DFT results

LaScTa₂O₈ [Cm] by r²SCAN → CBM effective mass 1.51 m0
Ti₇NbN₈ [C2/m] by rSCAN → volume per atom 10 Å^3/atom